Calculations on SnCdAsP (Cc) with r2SCAN+rVV10 yield an E$_f$ of -0.2 eV per atom.